LDA run on monoclinic In2BiSbTe6 (Pm), two-dimensional crystal, 2 layers thick (remark: doubtful) finished: work function φ = 4.95 eV
HSE06 run on orthorhombic RhZr3N (Cmcm), (110) slab, 9.4 Å thick film finished: work function φ = 3.24 eV
PBEsol run on YPd7Si2 (I4/mmm), (100) surface, 4.0 Å film finished: work function φ = 4.31 eV
PBEsol run on monoclinic IrK2Br6 (C2/m), (001) slab, 17.8 Å thick film finished: work function φ = 5.74 eV
PBEsol run on ScAu2Zn (Fm-3m), (110) surface, 4.6 Å film finished: work function φ = 4.21 eV
PBEsol run on tetragonal ZnPt2LaSi (P4/nmm), (100) slab, 8.4 Å thick film finished: work function φ = 3.71 eV
HSE06 run on hexagonal In5NiY3 (P-62m), (10-10) slab, 12.8 Å thick film (remark: doubtful) finished: work function φ = 3.69 eV
r2SCAN run on Mo4TiS8Se2, neutral Se-on-Mo antisite (Se_Mo) (site 3 of 4) in a sheet, calculated in a cell of 30 atoms (remark: doubtful) finished: work function φ = 5.66 eV
HISS run on orthorhombic FeNb8 (Fmmm), (010) slab, 9.7 Å thick film finished: work function φ = 3.92 eV
AM05 run on tetragonal Zn3Au4Ni (P4/mmm), (110) slab, 8.8 Å thick film finished: work function φ = 4.85 eV
HSE06 run on Sn4CoMn, (100) thin film, t ≈ 10 Å, outermost Sn atoms replaced with In (remark: doubtful) finished: work function φ = 3.93 eV
r2SCAN run on monoclinic Nb6Ti2Zr (C2/m), (110) slab, 8.3 Å thick film finished: work function φ = 3.74 eV
HSE06 run on hexagonal VTiC2 (P63/mmc), (11-20) slab, 6.0 Å thick film (remark: doubtful: the cells may be in different spin or electronic states, so their differences needn't come from the stated change) finished: work function φ = 3.74 eV
HSE06 run on cubic CeO (Fm-3m), (110) slab, 12.2 Å thick film finished: work function φ = 2.28 eV
r2SCAN run on Bi2STeI2, Se-on-I substitution (Se_I) (site 2 of 2) in a sheet, 1 out of 12 (remark: doubtful) finished: work function φ = 6.39 eV
MVS run on tetragonal IrRuSrSi2 (I-4m2), (100) slab, 6.2 Å thick film finished: work function φ = 3.88 eV
HSE06 run on epsilon-InAu3, (001) slab, 10.3 Å thick film (remark: doubtful) finished: work function φ = 4.87 eV
HSE06 run on monoclinic NbNiO4 (C2/m), (001) slab, 12.2 Å thick film (remark: doubtful) finished: work function φ = 6.96 eV
HSE06 run on Ti6C5, (110) thin film, t ≈ 9 Å, outermost Ti atoms replaced with Zr finished: work function φ = 2.21 eV
PBEsol run on TiNbRu2 (P4/mmm), (110) surface, 8.6 Å film finished: work function φ = 4.54 eV
HSE06 run on MoV, (001) thin film, ~12 Å slab cut parallel to {100} of the cubic parent structure, with Re occupying the outermost Mo sites finished: work function φ = 4.03 eV
HSE06 run on hexagonal Rh3Ta (P63/mmc), (0001) slab, 11.0 Å thick film finished: work function φ = 4.74 eV
r2SCAN+rVV10 run on tetragonal Ga2CoIr (P4/mmm), (110) slab, 8.3 Å thick film finished: work function φ = 4.94 eV
r2SCAN run on Ag3Au4Pd, (100) thin film, ~10 Å thick ({110} of the parent tetragonal lattice), outermost Ag replaced by Li finished: work function φ = 4.26 eV
HSE06 run on rhombohedral Hf2MgC (R3m), (11-20) slab, 4.9 Å thick film finished: work function φ = 3.29 eV
PBEsol run on RuAs3 (P-1), (001) surface, 3.9 Å film finished: work function φ = 4.80 eV
r2SCAN run on V7Co (I4/mmm), (100) surface, 6.2 Å film finished: work function φ = 4.79 eV
LDA run on rhombohedral BiGaTe2 (R-3m), (10-10) slab, 6.3 Å thick film finished: work function φ = 4.50 eV
LDA run on hexagonal Sc4MgC2S (P-6m2), (11-20) slab, 6.7 Å thick film finished: work function φ = 3.13 eV
r2SCAN run on TaCr2MnO8, (010) thin film, ca. 10 Å thick, in the ordered crystal's own setting, outermost O sites occupied by Se finished: work function φ = 5.82 eV
WC run on MoCoGa (F-43m), (110) surface, 11.8 Å film finished: work function φ = 4.50 eV
GAM run on orthorhombic Zr2Hf (Cmcm), (001) slab, 7.6 Å thick film finished: work function φ = 4.08 eV